First-principles data

Crystal; Symmetry; Functional; Formation energy [eV/atom]
Ca2Sn2SeS3; I4/mmm; PET-MAD-S 1.6+D3(BJ) (machine-learned potential); -1.48